indium monotelluride-I, under biaxial strain of -2.4% in the (100) plane | r2SCAN+SOC | energy relative to the unstrained structure: 6.089 meV atom⁻¹ | average in-plane stress (σxx + σyy)/2 (tensile > 0): -1.260 GPa
triclinic CaGe2O5, under biaxial strain of -1.5% in the (001) plane | DFT (PBEsol) | energy relative to the unstrained structure: 4.290 meV atom⁻¹ | average in-plane stress (σxx + σyy)/2 (tensile > 0): -4.014 GPa